Relaxed structures from a DFT study of interstitial O near the interface of amorphous HfO2 on amorphous In2O3

They can include metastable forms and reference structures, such as a clean host or a free molecule. Learned potentials proposed many of the starting structures, and made any amorphous part.

A periodic cell (Hf80In104O317, charge -1, net moment 1 μB), relaxed in HSE06:
501
Lattice="11 11 0 -11 11 0 0 0 26.2338" pbc="T T T"
O -0.123 9.495 0.038
O -0.126 20.491 0.018
Hf 7.717 8.12 0.241
O -1.486 7.17 0.315
Hf -3.287 8.116 0.252
O -5.221 9.464 0.304
O 5.8 9.466 0.278
Hf -5.464 16.527 0.344
O -1.481 18.163 0.296
O -0.011 4.533 0.401
Hf -5.444 5.511 0.351
O -0.005 15.536 0.396
O 3.843 6.477 0.541
O 3.859 17.459 0.524
In 1.77 5.683 0.631
In 9.83 11.224 0.64
O -9.957 11.851 0.57
O 1.046 11.851 0.581
In 1.786 16.673 0.584
In -1.167 11.233 0.654
O 7.736 11.839 0.737
O -3.265 11.839 0.752
O 2.71 3.674 0.998
O 2.71 14.673 0.992
O -8.262 9.712 1.101
O 2.758 9.711 1.117
In 0.756 2.892 1.415
In -6.777 8.309 1.385
In 4.261 8.321 1.409
In -5.276 11.355 1.412
In 5.728 11.355 1.397
In 0.757 13.902 1.43
O -4.512 7.132 1.627
O 6.473 7.159 1.629
O -7.22 12.292 1.618
O 3.782 12.292 1.609
O -2.367 9.329 1.709
O 8.649 9.323 1.694
O -1.104 1.955 1.914
In -0.289 8.334 1.929
O -1.107 12.966 1.929
In -0.275 19.315 1.907
In -3.059 13.877 2.047
In 7.941 13.862 2.041
O 1.485 7.243 2.094
O -5.429 15.632 2.115
O 5.577 15.615 2.12
O 1.504 18.222 2.067
In -8.896 11.166 2.454
In 2.108 11.167 2.468
O -4.882 13.039 2.63
O 6.121 13.023 2.631
In -6.798 14.093 2.701
In 4.207 14.081 2.705
O -2.694 4.747 2.927
O 1.008 4.757 2.884
O 1 15.74 2.899
O -2.696 15.763 2.925
O 0.213 10.163 3.076
O 0.223 21.149 3.058
O 5.637 10.215 3.224
O 1.348 1.961 3.29
O -5.369 10.24 3.268
O 1.345 12.96 3.296
In -4.404 5.914 3.428
O -6.816 7.613 3.367
O 4.188 7.604 3.386
In -3.54 9.242 3.373
In 7.47 9.234 3.356
In -4.413 16.919 3.432
In -0.839 5.332 3.61
In -0.839 16.324 3.625
In 2.349 6.483 3.804
O -0.944 7.433 3.759
In 2.353 17.465 3.789
O -0.912 18.433 3.759
In -0.725 1.48 3.947
In -0.729 12.488 3.961
O -2.76 13.089 4.13
O 8.248 13.068 4.112
O 3.488 4.539 4.162
O 3.487 15.537 4.155
O -3.799 7.58 4.455
O 7.22 7.577 4.45
O -8.343 10.594 4.517
O 2.654 10.607 4.527
In 1.585 3.627 4.646
In -4.669 12.008 4.585
In 6.331 11.984 4.587
O -6.642 13.054 4.653
O 4.358 13.051 4.653
In 1.595 14.61 4.661
O -0.552 3.45 4.78
O -0.547 14.446 4.816
In -6.8 9.093 4.859
In 4.197 9.095 4.864
O -3.118 10.505 4.945
O 7.908 10.491 4.923
In 0.781 20.593 5.024
In 0.784 9.628 5.052
O 2.215 8.076 5.298
O 2.225 19.057 5.289
O -4.568 5.025 5.393
O -4.58 16.034 5.408
In -2.698 3.588 5.573
O 1.291 5.603 5.561
In -2.032 7.515 5.64
In -2.703 14.591 5.609
O 1.293 16.591 5.566
In -2.021 18.515 5.637
O -0.297 0.476 5.684
O -1.774 5.489 5.658
O -0.317 11.478 5.697
O -1.772 16.488 5.663
In -6.211 14.768 5.814
In 4.794 14.771 5.806
O 5.078 10.697 6.107
In -7.801 11.907 6.137
O -5.937 10.738 6.174
In 3.236 11.897 6.174
O 6.692 13.403 6.228
O -4.324 13.411 6.254
O 1.814 2.551 6.408
O 1.821 13.527 6.421
O -0.641 19.908 6.45
O -0.661 8.919 6.455
O -6.373 7.984 6.633
O 4.62 7.97 6.64
In -2.043 10.558 6.675
In 8.992 10.553 6.657
In -0.228 4.96 6.987
In 2.627 6.774 6.993
In -0.218 15.931 6.986
In 2.62 17.739 6.985
In -4.985 6.39 7.129
O 4.173 5.254 7.211
In 6.007 6.391 7.151
O -3.413 7.891 7.154
O 7.608 7.881 7.165
O 4.188 16.282 7.178
O -1.336 3.137 7.436
O 4.232 13.434 7.443
In 0.335 1.588 7.525
In 0.343 12.564 7.542
O -6.803 13.394 7.457
O -1.362 14.128 7.452
O -9.11 10.925 7.63
O 1.889 10.899 7.632
In -5.317 9.387 7.891
In 5.725 9.402 7.889
In -5.023 12.406 7.907
In 6.039 12.478 7.943
O 7.41 10.81 8.027
O 1.567 5.034 8.128
O -3.633 10.787 8.079
O 1.576 15.998 8.137
O -0.929 6.461 8.281
O -0.931 17.408 8.293
O -0.922 11.125 8.377
O 10.127 11.112 8.387
O 1.663 7.728 8.544
O 1.662 18.691 8.542
In 2.959 3.634 8.559
O -3.725 5.23 8.59
In 0.323 9.291 8.563
In 2.952 14.577 8.593
O -3.711 16.151 8.587
In 0.403 20.313 8.579
O 4.729 11.087 8.896
O -6.31 11.005 9.033
In -2.751 7.185 9.06
O -5.047 7.728 9.115
O 5.926 7.66 9.063
In -2.721 18.18 9.06
O 1.5 2.182 9.354
In -2.282 3.5 9.35
O 1.497 13.136 9.362
In -2.271 14.516 9.366
In -8.339 11.382 9.629
O -4.382 13.386 9.63
O 6.773 13.511 9.553
In 0.681 6.092 9.668
O -1.496 8.878 9.65
In 2.62 11.248 9.669
In 0.684 17.067 9.68
O -1.399 19.858 9.669
O -0.556 4.384 10.021
In -2.408 10.814 10.01
In 8.611 10.789 9.982
O -0.528 15.36 10.035
O 4.073 15.305 10.119
O 4.081 4.196 10.152
In -4.937 15.494 10.163
In 6.07 15.492 10.166
O -9.608 9.972 10.431
O 1.113 10.001 10.438
O -1.682 12.797 10.632
O -1.651 1.78 10.651
O 6.731 9.905 10.655
O -4.343 10.047 10.864
In 5.416 11.492 10.94
In -5.431 11.855 10.907
In 0.337 2.864 11.087
In 5.62 8.008 11.121
In 0.391 13.872 11.099
O -3.045 18.278 11.14
O -3.044 7.318 11.171
O 3.553 7.338 11.223
In -5.301 8.02 11.177
O 3.77 10.042 11.17
O -3.154 4.25 11.338
O -7.402 7.444 11.285
O 3.57 12.414 11.253
O -3.156 15.259 11.303
O 0.514 7.158 11.405
O -7.405 12.17 11.362
O 0.482 18.14 11.424
O 1.702 4.662 11.524
O 1.703 15.715 11.561
O -5.236 5.915 11.715
O 5.748 5.906 11.705
In -1.251 8.281 11.738
In 2.094 8.678 11.774
In -1.297 19.249 11.775
In 3.674 5.371 11.937
In 3.685 16.422 11.937
In 2.003 19.591 11.855
O 9.018 10.244 12.059
O -1.985 10.255 12.099
O 6.71 12.048 12.414
In 8.21 13.515 12.396
In -2.694 13.592 12.43
O -4.248 12.205 12.521
O 0.945 1.559 12.712
In -3.298 5.871 12.699
O 0.967 12.577 12.726
In -3.333 16.883 12.713
In 0.254 5.483 12.842
O -0.748 3.671 12.879
O -0.741 14.662 12.879
In 0.229 16.491 12.919
In -7.981 13.258 13.079
In 3.027 13.281 13.115
O -6.526 14.685 13.1
O 4.455 14.727 13.118
O -5.159 8.69 13.212
O 5.819 8.68 13.152
In -3.811 10.271 13.234
O -1.445 6.783 13.336
O 0.198 9.04 13.259
In 7.23 10.197 13.278
In -0.463 10.999 13.265
In 10.5 10.997 13.273
O 0.19 20.044 13.27
O -1.487 17.78 13.373
O -7.903 9.101 13.539
O 3.028 8.902 13.649
O 9.252 12.544 13.98
O -1.713 12.551 14.003
O 7.169 14.387 14.136
O 1.666 3.829 14.215
O 4.01 6.037 14.168
O -3.777 14.516 14.155
O 1.632 14.871 14.233
O 4.012 17.089 14.174
Hf 0.113 2.645 14.576
O -4.161 5.95 14.567
O 0.821 6.351 14.645
O -7.341 12.006 14.605
O 3.641 11.954 14.583
Hf 0.127 13.621 14.627
O -4.278 17.038 14.553
Hf 4.53 8.046 14.699
Hf -6.515 8.095 14.716
O 8.726 9.253 14.693
O 0.794 17.413 14.709
O -2.217 9.188 14.84
In -8.762 10.443 14.824
In 2.227 10.359 14.846
Hf -5.587 15.33 14.78
Hf 5.432 15.319 14.792
Hf -0.54 7.913 14.989
O 0.495 0.546 15.11
O 0.518 11.512 15.103
Hf -0.554 19.014 15.097
O -4.063 11.337 15.154
O 6.9 11.337 15.151
Hf 2.449 5.478 15.504
Hf 2.443 16.485 15.51
O -1.325 3.612 15.643
Hf -3.06 13.228 15.588
Hf 7.941 13.195 15.609
O -1.303 14.644 15.647
O 1.186 19.837 15.707
O 6.179 8.421 15.836
O 1.107 8.774 15.759
O 3.618 3.856 15.942
O -4.917 8.33 15.881
O 3.62 14.855 15.928
O 3.857 9.734 16.087
O -7.164 9.759 16.08
O -1.692 6.516 16.248
Hf -6.065 11.617 16.192
Hf 4.924 11.598 16.188
O -5.091 13.595 16.24
O 3.325 7.174 16.307
O 5.913 13.596 16.261
O -1.763 17.527 16.257
O 3.296 18.186 16.313
Hf -3.801 6.848 16.415
Hf -3.837 17.839 16.429
Hf -2.828 10.138 16.549
Hf 8.087 10.058 16.494
O 0.893 2.443 16.6
O 9.144 11.817 16.583
O -1.85 11.932 16.594
O 0.911 13.407 16.597
O -5.259 5.366 16.674
O -5.281 16.362 16.681
O -0.96 20.347 16.903
O -0.842 9.713 17.163
Hf -1.591 4.727 17.278
Hf -1.601 15.736 17.281
Hf 0.088 0.769 17.388
O 1.739 5.056 17.356
Hf 2.273 8.514 17.381
Hf 0.085 11.694 17.428
O -2.974 14.257 17.45
O 1.743 16.04 17.355
Hf 2.258 19.533 17.373
O -2.96 3.235 17.465
O -4.745 10.688 17.458
O 6.253 10.702 17.479
Hf 2.575 3.123 17.641
O -7.33 12.163 17.623
O 3.701 12.182 17.633
Hf 2.573 14.1 17.632
O -3.059 8.391 17.72
O 7.829 8.361 17.769
O 1.643 10.432 17.831
O -9.489 10.418 17.881
Hf -4.764 14.998 17.987
Hf 6.244 14.997 17.979
O 0.662 18.478 18.131
O -3.328 5.626 18.226
O 0.657 7.495 18.164
O -3.356 16.622 18.243
O -6.595 14.432 18.559
O 4.405 14.465 18.551
O -0.385 4.442 18.785
O 8.486 10.365 18.823
O -0.388 15.433 18.781
Hf -1.083 19.603 18.813
O 1.51 1.675 18.949
Hf -1.043 8.627 18.867
O -2.592 10.412 18.89
O -0.903 1.538 19.042
O 1.513 12.646 18.963
Hf -4.451 9.675 19.126
Hf 6.577 9.66 19.124
O -0.9 12.515 19.071
O -7.811 9.045 19.179
O 3.18 9.019 19.207
Hf 1.203 5.822 19.37
O -5.139 7.822 19.361
O 5.837 7.833 19.404
Hf 2.947 11.136 19.368
Hf -8.078 11.152 19.37
Hf 1.209 16.809 19.353
O 2.136 3.891 19.628
O 3.134 6.274 19.583
O 2.134 14.877 19.622
O 3.138 17.275 19.57
O -1.967 7.2 19.941
O -6.033 10.729 19.912
O 4.981 10.704 19.922
O -1.953 18.183 19.915
Hf 0.25 2.917 20.129
Hf 0.252 13.904 20.127
O -4.861 15.453 20.077
O 6.155 15.452 20.074
Hf -3.846 6.386 20.221
Hf -3.855 17.384 20.222
O -0.497 9.902 20.295
O -0.497 20.877 20.252
Hf 8.958 11.572 20.435
Hf -6.975 7.669 20.499
Hf 4.02 7.662 20.528
Hf -2.062 11.589 20.464
Hf -6.899 14.649 20.527
Hf 4.104 14.647 20.516
O -3.79 12.784 20.639
O 7.224 12.775 20.621
O 0.494 18.401 20.641
O 0.481 7.423 20.656
O -7.331 12.687 20.799
O 3.687 12.685 20.788
O -3.852 10.213 21.103
O 7.202 10.219 21.062
O 0.292 4.898 21.175
O -9.066 10.728 21.213
O 1.951 10.719 21.222
O 0.292 15.888 21.172
O -1.389 2.444 21.344
O -2.564 5.116 21.307
O -2.572 16.116 21.302
O -1.394 13.457 21.359
O 5.476 6.63 21.518
O -5.52 6.657 21.498
Hf 5.643 11.755 21.544
Hf -5.367 11.752 21.553
Hf 0.847 20.072 21.731
Hf 0.857 9.079 21.767
Hf 7.444 14.477 21.842
Hf -1.092 17.509 21.841
Hf -1.1 6.522 21.858
Hf -3.558 14.479 21.859
O 1.108 2.453 21.99
O 3.206 4.695 21.979
O -3.198 7.561 22.044
O 1.11 13.448 21.99
O 3.208 15.691 21.971
O -3.199 18.562 22.021
O 2.781 19.054 22.035
O 2.779 8.049 22.067
O 5.386 13.835 22.145
O -5.625 13.841 22.153
O -1.688 11.096 22.409
O 9.339 11.087 22.381
O -0.988 19.49 22.647
O -0.988 8.5 22.671
O -6.736 10.916 22.749
O 4.273 10.924 22.746
Hf -8.507 12.058 22.813
Hf 2.494 12.054 22.812
Hf -2.964 9.533 22.911
Hf 8.047 9.531 22.892
Hf 1.33 4.434 23.006
Hf 1.33 15.426 22.999
O -4.55 4.778 23.194
O 0.682 6.445 23.181
O -4.544 15.772 23.212
O 0.677 17.442 23.174
Hf -0.754 1.753 23.282
Hf -0.756 12.755 23.294
Hf -4.552 6.8 23.388
Hf 6.462 6.796 23.389
O 6.795 11.294 23.527
O -2.781 13.744 23.523
O 8.223 13.746 23.51
O 6.148 8.825 23.635
O -4.219 11.298 23.554
Hf -6.567 15.387 23.631
Hf 4.432 15.385 23.624
O -4.855 8.825 23.663
O -10.159 11.572 23.823
O 0.838 11.566 23.815
O -7.985 13.803 23.822
O 3.014 13.804 23.818
O 1.14 20.009 23.83
O -1.728 6.239 23.941
O 1.144 9.005 23.86
O -1.738 17.236 23.925
O -0.227 3.619 23.991
O 4.552 6.427 23.991
Hf 2.603 7.287 24.039
O -0.226 14.623 23.992
O 4.536 17.43 23.958
Hf 2.6 18.294 24.009
O 2.508 5.202 24.488
O 2.502 16.206 24.484
Hf -5.979 10.296 24.566
Hf 5.024 10.288 24.555
Hf -0.539 7.851 24.721
Hf -0.536 18.845 24.7
O -2.433 8.98 24.825
O 8.568 8.973 24.805
O -7.509 8.917 24.921
O 3.499 8.919 24.931
O -7.846 11.443 24.882
O 3.152 11.441 24.88
O -1.613 12.1 25.038
O 9.382 12.089 25.021
Hf -3.545 12.732 25.12
Hf 7.455 12.731 25.104
In -1.575 4.672 25.308
In -1.575 15.68 25.311
O -4.125 6.551 25.415
O -4.119 17.551 25.421
Hf -9.241 10.124 25.533
O -6.019 14.897 25.53
O 4.984 14.895 25.52
O 1.245 7.294 25.618
Hf 1.769 10.124 25.557
O -5.505 12.123 25.611
O 5.498 12.119 25.591
O 1.25 18.305 25.598
In -7.435 13.249 25.892
In 3.565 13.249 25.887
O -3.119 3.541 26.178
O -3.113 14.543 26.185

A periodic cell (Hf80In104O317, charge -2), relaxed in HSE06:
501
Lattice="11 11 0 -11 11 0 0 0 26.2338" pbc="T T T"
O -0.127 20.508 -0.001
O -0.106 9.496 0.062
Hf 7.709 8.164 0.223
O 5.891 9.492 0.173
Hf 5.458 5.602 0.318
O -1.487 7.171 0.315
Hf -3.285 8.114 0.257
O -5.23 9.464 0.311
O -1.471 18.185 0.288
O -0.003 4.564 0.418
Hf -5.417 5.499 0.36
O 0.004 15.54 0.378
O 3.881 17.441 0.534
O 3.81 6.588 0.622
In -1.145 11.248 0.643
O 1.067 11.845 0.589
O -9.966 11.874 0.562
In 1.793 16.676 0.582
In 1.759 5.744 0.74
In 9.825 11.234 0.652
O -3.253 11.816 0.741
O 7.736 11.876 0.738
O 2.716 3.7 1.002
O 2.713 14.683 0.988
O -8.274 9.737 1.083
O 2.826 9.707 1.14
In 0.76 2.905 1.394
In -6.814 8.315 1.358
In -5.268 11.37 1.409
In 5.732 11.355 1.363
In 0.762 13.915 1.435
O -4.494 7.107 1.623
O 6.436 7.246 1.649
In 4.397 8.393 1.603
O -7.218 12.308 1.613
O 3.797 12.315 1.601
O -2.371 9.322 1.719
O 8.656 9.345 1.679
O -1.114 1.979 1.916
O -1.103 12.981 1.917
In -0.272 19.312 1.892
In -0.306 8.38 1.969
In -3.049 13.912 2.043
In 7.922 13.883 2.052
O 5.633 15.564 2.121
O -5.448 15.688 2.081
O 1.527 18.238 2.05
O 1.469 7.317 2.178
In -8.897 11.187 2.446
In 2.128 11.172 2.473
O -4.877 13.077 2.599
O 6.136 12.95 2.677
In -6.787 14.122 2.686
In 4.203 14.096 2.705
O -2.669 4.785 2.885
O 1.036 4.81 2.878
O -2.722 15.803 2.922
O 0.987 15.755 2.887
O 5.502 9.958 2.971
O 0.245 21.139 3.023
O 0.202 10.21 3.109
O 1.345 1.99 3.274
O -6.816 7.659 3.347
In 7.431 9.225 3.317
O -5.356 10.282 3.274
O 1.357 12.974 3.288
In -4.377 5.927 3.424
In -3.539 9.267 3.384
In -4.462 16.954 3.441
O 4.231 7.517 3.542
In -0.829 5.356 3.603
In -0.852 16.334 3.625
O -0.965 7.451 3.769
In 2.356 17.485 3.784
O -0.897 18.44 3.755
In -0.729 1.554 3.949
In 2.354 6.52 3.868
In -0.724 12.482 3.949
O -2.76 13.104 4.113
O 3.477 15.601 4.131
O 3.5 4.543 4.166
O 8.258 13.168 4.151
O -3.809 7.606 4.462
O 7.241 7.594 4.466
O -8.342 10.611 4.507
O 2.658 10.621 4.521
In 1.607 3.651 4.64
In -4.665 12.039 4.575
In 6.342 12.076 4.64
O -6.63 13.073 4.639
O 4.331 13.148 4.641
In 1.595 14.627 4.652
O -0.518 3.509 4.778
O 7.892 10.558 4.802
O -0.553 14.452 4.787
In -6.792 9.12 4.852
In 4.216 9.108 4.947
O -3.112 10.53 4.95
In 0.784 20.594 4.988
In 0.807 9.681 5.1
O 2.231 19.066 5.284
O -4.558 5.071 5.385
O 2.232 8.119 5.376
O -4.587 16.067 5.41
O -0.297 0.497 5.645
In -2.703 3.651 5.624
O 1.324 5.627 5.585
In -2.03 7.546 5.642
In -2.685 14.595 5.612
O 1.285 16.597 5.571
O -1.758 5.524 5.666
O -0.336 11.499 5.707
O -1.763 16.49 5.676
In -2.016 18.513 5.651
In -6.21 14.795 5.812
In 4.778 14.839 5.815
O 5.102 10.806 5.943
In -7.794 11.927 6.126
O -5.928 10.782 6.175
In 3.256 11.931 6.161
O -4.318 13.437 6.244
O 6.666 13.492 6.247
O 1.814 2.56 6.398
O 1.807 13.519 6.396
O -0.651 19.934 6.408
O -0.655 8.937 6.469
O -6.357 8.044 6.629
In 8.988 10.583 6.571
In -2.052 10.567 6.688
O 4.667 8.081 6.762
In -0.2 4.99 6.986
In -0.204 15.922 7.004
In 2.615 17.741 6.984
In -4.972 6.45 7.12
In 6.013 6.423 7.142
In 2.659 6.821 7.055
O 4.181 5.294 7.21
O -3.392 7.939 7.162
O 7.625 7.906 7.211
O 4.214 16.356 7.159
O -1.315 3.166 7.422
O -6.8 13.426 7.439
O 4.218 13.486 7.441
O -1.35 14.117 7.44
In 0.34 1.59 7.513
In 0.347 12.559 7.544
O -9.103 10.933 7.614
O 1.877 10.886 7.607
In -5.326 9.426 7.905
O 7.43 10.893 7.888
In -5.021 12.436 7.896
In 6.028 12.515 7.949
O 1.591 5.053 8.149
In 5.862 9.373 8.139
O -3.638 10.809 8.089
O 1.605 15.985 8.144
O -0.91 6.478 8.29
O 10.132 11.107 8.343
O -0.891 17.429 8.28
O -0.931 11.128 8.391
O -3.656 16.104 8.548
O 1.675 18.696 8.543
In 2.955 3.628 8.574
O -3.713 5.288 8.578
O 1.66 7.753 8.593
In 0.309 9.305 8.575
In 0.404 20.309 8.558
In 2.932 14.529 8.665
O 4.716 11.103 8.782
O -6.314 11.044 9.032
In -2.739 7.208 9.066
O 5.929 7.459 9.107
O -5.04 7.764 9.121
In -2.695 18.137 9.078
O 1.488 2.176 9.346
In -2.27 3.519 9.336
O 1.476 13.104 9.362
In -2.28 14.49 9.359
O 6.822 13.595 9.486
In 2.666 11.166 9.647
In -8.347 11.383 9.625
O -4.356 13.393 9.617
In 0.689 6.095 9.684
O -1.496 8.89 9.677
In 0.705 17.055 9.691
O -1.368 19.859 9.658
In 8.629 10.784 9.927
O -0.556 4.385 10.022
In -2.421 10.822 10.025
O -0.529 15.348 9.998
O 4.081 15.373 10.098
In 6.081 15.522 10.141
In -4.918 15.56 10.124
O 6.739 9.845 10.242
O -6.868 15.068 10.164
O -9.61 9.969 10.42
O 1.117 10.012 10.468
O -1.665 1.755 10.65
O -1.678 12.792 10.65
O 3.921 9.638 10.849
O -4.359 10.071 10.879
In 5.313 11.225 10.939
In -5.439 11.901 10.9
In 0.307 2.842 11.094
In 5.316 7.95 11.064
O 3.612 12.417 11.119
In 0.38 13.868 11.089
O -2.961 18.225 11.126
O 3.354 7.041 11.177
O -3.046 7.312 11.183
In -5.294 8.017 11.187
O -3.163 4.22 11.349
O -7.394 7.446 11.299
O -3.171 15.267 11.306
O 0.485 7.132 11.424
O -7.423 12.138 11.379
O 0.506 18.131 11.438
O 1.693 15.711 11.54
O 1.682 4.528 11.552
O -5.233 5.908 11.729
O 5.718 5.902 11.713
In 2.163 8.624 11.664
In -1.256 8.277 11.765
In -1.275 19.239 11.761
In 2.008 19.599 11.847
In 3.679 16.419 11.935
In 3.663 5.197 11.959
O 8.953 10.205 12.043
O -1.998 10.254 12.116
O 6.663 11.881 12.331
In 8.105 13.431 12.35
In -2.697 13.611 12.438
O -4.259 12.23 12.521
O 0.911 1.525 12.714
In -3.287 5.84 12.7
O 1.001 12.592 12.73
In -3.352 16.918 12.695
In 0.256 5.461 12.837
O -0.759 3.661 12.892
O -0.745 14.654 12.862
In 0.236 16.482 12.945
In 3.104 13.163 12.969
O 5.797 8.647 13.073
In -8.02 13.217 13.088
O -6.524 14.608 13.139
O 4.395 14.718 13.124
O -5.172 8.695 13.22
In -3.841 10.29 13.216
O 0.171 9.036 13.288
In 7.226 10.125 13.347
In -0.457 11.004 13.254
In 10.448 10.99 13.256
O 0.177 20.061 13.269
O -1.448 6.762 13.351
O -1.479 17.787 13.399
O -7.921 9.102 13.545
O 3.049 8.885 13.572
O 9.198 12.529 13.95
O -1.704 12.55 14.002
O 7.098 14.314 14.09
O 1.666 3.79 14.238
O 4.023 5.995 14.183
O -3.777 14.501 14.176
O 4.018 17.082 14.187
O 1.55 14.972 14.264
O 3.653 11.909 14.527
Hf 0.083 2.638 14.564
O -4.139 5.894 14.576
O 0.825 6.323 14.645
O -7.362 11.99 14.621
Hf 0.144 13.626 14.617
O -4.273 17.026 14.552
Hf 4.522 8.014 14.673
Hf -6.532 8.095 14.721
O 8.712 9.25 14.712
O 0.805 17.468 14.711
In 2.214 10.314 14.791
In -8.793 10.442 14.822
Hf -5.581 15.31 14.796
Hf 5.4 15.303 14.787
O -2.235 9.133 14.872
Hf -0.541 7.894 14.986
O 0.457 0.545 15.111
O 0.536 11.501 15.093
Hf -0.559 19.011 15.092
O -4.063 11.324 15.152
O 6.881 11.327 15.152
Hf 2.45 5.457 15.508
Hf 2.427 16.489 15.513
O -1.361 3.598 15.634
Hf -3.052 13.213 15.593
Hf 7.918 13.193 15.596
O -1.302 14.631 15.651
O 1.168 19.856 15.72
O 6.172 8.41 15.787
O 1.116 8.754 15.756
O -4.933 8.301 15.883
O 3.6 14.848 15.927
O 3.618 3.838 15.96
O 3.841 9.716 16.056
O -7.178 9.756 16.085
Hf -6.073 11.608 16.197
Hf 4.902 11.58 16.168
O -1.686 6.492 16.262
O 3.328 7.166 16.291
O -5.089 13.58 16.254
O 5.895 13.59 16.257
O -1.769 17.525 16.264
O 3.284 18.193 16.317
Hf -3.8 6.831 16.407
Hf -3.841 17.834 16.422
Hf -2.826 10.118 16.548
Hf 8.078 10.067 16.514
O 0.873 2.446 16.61
O 9.125 11.824 16.579
O -1.844 11.913 16.591
O 0.914 13.398 16.591
O -5.272 5.358 16.673
O -5.279 16.352 16.684
O -0.97 20.362 16.918
O -0.837 9.701 17.167
Hf -1.599 4.709 17.282
Hf -1.604 15.728 17.278
Hf 0.074 0.767 17.384
O 1.744 5.054 17.365
Hf 2.282 8.508 17.378
Hf 0.091 11.681 17.418
O 1.733 16.039 17.358
Hf 2.254 19.543 17.371
O -2.978 3.224 17.463
O -4.751 10.672 17.454
O 6.225 10.681 17.47
O -2.973 14.246 17.457
Hf 2.568 3.116 17.647
O -7.332 12.158 17.631
O 3.686 12.168 17.612
Hf 2.568 14.095 17.626
O -3.062 8.378 17.724
O 7.804 8.36 17.761
O 1.639 10.413 17.846
O -9.495 10.425 17.888
Hf -4.764 14.988 17.993
Hf 6.232 14.992 17.976
O 0.656 18.48 18.129
O -3.333 5.616 18.225
O 0.668 7.494 18.174
O -3.361 16.616 18.243
O -6.598 14.428 18.566
O 4.399 14.445 18.552
O -0.386 4.441 18.79
O 8.468 10.37 18.818
O -0.393 15.428 18.78
Hf -1.08 19.599 18.814
Hf -1.036 8.623 18.873
O -2.593 10.402 18.889
O -0.91 1.543 19.039
O 1.506 1.674 18.958
O 1.517 12.641 18.96
Hf -4.452 9.669 19.126
Hf 6.564 9.658 19.127
O -0.894 12.501 19.065
O -7.82 9.045 19.185
O 3.201 9.01 19.206
Hf 1.205 16.806 19.348
Hf 1.204 5.821 19.378
O -5.145 7.818 19.358
O 5.836 7.829 19.426
Hf 2.945 11.13 19.369
Hf -8.083 11.152 19.375
O 2.134 3.889 19.636
O 3.137 6.268 19.595
O 2.13 14.875 19.618
O 3.135 17.27 19.569
O -1.961 7.192 19.943
O -6.034 10.725 19.914
O 4.981 10.717 19.918
O -1.958 18.176 19.904
Hf 0.249 2.918 20.133
Hf 0.252 13.898 20.119
O -4.863 15.45 20.081
O 6.146 15.454 20.072
Hf -3.845 6.385 20.215
Hf -3.858 17.378 20.228
O -0.504 20.88 20.245
O -0.5 9.896 20.306
Hf 8.953 11.579 20.431
Hf -6.978 7.665 20.496
Hf 4.02 7.653 20.548
Hf -2.06 11.581 20.459
Hf -6.899 14.646 20.532
Hf 4.097 14.645 20.515
O -3.791 12.777 20.631
O 7.224 12.783 20.62
O 0.487 18.404 20.635
O 0.486 7.424 20.67
O -7.335 12.684 20.807
O 3.681 12.686 20.788
O -3.853 10.207 21.104
O 7.201 10.225 21.055
O 0.293 4.901 21.184
O -9.073 10.733 21.217
O 1.957 10.708 21.219
O 0.292 15.891 21.167
O -1.387 2.448 21.345
O -2.569 5.119 21.31
O -1.395 13.453 21.347
O -2.57 16.11 21.3
O 5.475 6.621 21.547
O -5.517 6.66 21.494
Hf 5.64 11.761 21.544
Hf -5.364 11.745 21.556
Hf 0.842 20.075 21.725
Hf 0.861 9.075 21.787
Hf 7.437 14.483 21.844
Hf -1.097 17.512 21.835
Hf -1.1 6.524 21.868
Hf -3.555 14.471 21.855
O 1.107 2.457 21.999
O 3.215 4.699 21.982
O -3.195 7.565 22.046
O 1.11 13.451 21.982
O 3.203 15.693 21.968
O -3.191 18.556 22.01
O 2.774 19.052 22.028
O 2.783 8.037 22.088
O 5.381 13.838 22.144
O -5.62 13.837 22.153
O -1.693 11.096 22.405
O 9.344 11.093 22.375
O -0.989 19.494 22.638
O -0.984 8.501 22.682
O -6.737 10.911 22.749
O 4.273 10.93 22.738
Hf -8.502 12.063 22.814
Hf 2.494 12.051 22.812
Hf -2.962 9.533 22.916
Hf 8.046 9.536 22.877
Hf 1.335 4.44 23.018
Hf 1.325 15.427 22.993
O -4.557 4.78 23.195
O 0.68 6.444 23.202
O -4.531 15.766 23.215
O 0.658 17.442 23.178
Hf -0.753 1.76 23.285
Hf -0.751 12.753 23.282
Hf -4.556 6.804 23.384
Hf 6.499 6.786 23.407
O 6.802 11.297 23.519
O -2.78 13.729 23.513
O 8.226 13.754 23.508
O 6.151 8.819 23.594
O -4.221 11.293 23.551
Hf -6.557 15.39 23.634
Hf 4.424 15.393 23.625
O -4.852 8.826 23.671
O -10.155 11.577 23.829
O 0.833 11.559 23.789
O -7.976 13.806 23.824
O 3.006 13.807 23.817
O 1.14 20.013 23.82
O -1.728 6.242 23.945
O 1.148 8.997 23.884
O -1.767 17.244 23.918
O 4.528 17.44 23.944
O -0.221 3.621 24.007
O -0.233 14.626 23.979
Hf 2.597 18.301 24.002
O 4.594 6.418 24.075
Hf 2.614 7.282 24.068
O 2.53 5.207 24.475
Hf 5.039 10.277 24.549
O 2.499 16.212 24.476
Hf -5.977 10.301 24.57
Hf -0.533 7.853 24.735
Hf -0.537 18.85 24.697
O -2.425 8.986 24.832
O 8.571 8.978 24.786
O -7.512 8.921 24.92
O 3.512 8.926 24.909
O 3.148 11.436 24.881
O -7.839 11.454 24.881
O -1.6 12.095 25.027
O 9.381 12.095 25.022
Hf -3.531 12.727 25.123
Hf 7.455 12.744 25.1
In -1.567 4.689 25.326
In -1.573 15.688 25.305
O -4.128 6.555 25.409
Hf -9.25 10.144 25.518
O -6.027 14.922 25.542
O 4.98 14.902 25.517
O -4.105 17.558 25.45
O 1.255 7.296 25.644
Hf 1.811 10.093 25.595
O -5.498 12.132 25.608
O 5.496 12.138 25.574
O 1.253 18.309 25.594
In -7.428 13.266 25.895
In 3.559 13.25 25.882
O -3.128 3.561 26.177
O -3.077 14.517 26.173
